Computed values

HfSiCSn (space group P3m1); DFT-PBEsol; electronic DOS g(EF): 0.680 states/eV per atom